theta-Al<sub>2</sub>O<sub>3</sub> [C2/m], Mg–vacancy defect pair (MgAl–VO), charge 0, spin 1/2, on the O site with 3 Al at a mean 1.83 Å and the Al site with 6 O at a mean 1.93 Å, about C1 symmetry, nucleus: Mg with 5 O at 1.95 to 2.10 Å, part of the defect, 3.33 Å from the atom with the most spin by HSE06 (remark: this charge is never the stable one; the isotropic part lacks core polarization) → smallest-magnitude principal value of the ²⁵Mg hyperfine tensor -6.04 MHz, ²⁵Mg A-tensor eigenvalue ranked second by absolute value -6.06 MHz, magnesium-25 hyperfine interaction along the principal axis of strongest coupling -9.42 MHz
MgO, substitutional Pt on the Mg site (PtMg), charge -1, spin 1/2, about D4h symmetry, nucleus: Mg with 6 O at 1.99 to 2.12 Å, 4.23 Å from the atom with the most spin, mean of 4 alike by HSE06 (remark: the isotropic part lacks core polarization) → smallest-magnitude principal value of the ²⁵Mg hyperfine tensor -3.92 MHz, ²⁵Mg A-tensor eigenvalue ranked second by absolute value -3.92 MHz, magnesium-25 hyperfine interaction along the principal axis of strongest coupling -5.00 MHz